Cs3KH4O4 (P1) by LDA (remark: doubtful: it includes the strain energy of another functional's geometry) -> energy of formation -1.6 eV/atom
tetragonal Hf2Sn (I4/mcm) by r²SCAN -> energy of formation -0.3 eV/atom
cubic Ge3As4 (Fd-3m) by r²SCAN -> energy of formation 0.3 eV/atom
monoclinic MgAs2O6 (C2/m) by SevenNet-l3i5 (machine-learned potential) -> energy of formation -1.4 eV/atom
Mo2BSi (P63/mmc) by SG4 -> energy of formation -0.4 eV/atom
trigonal Ti2PtS2Se4 (P3m1) by LDA (remark: doubtful: it includes the strain energy of another functional's geometry) -> energy of formation -0.9 eV/atom
rhombohedral SnCd3SSe3 (R3m) by MS0 -> energy of formation -0.4 eV/atom
orthorhombic Ba2Ni3S5 (Cmmm) by GGA-PBEsol -> energy of formation -0.9 eV/atom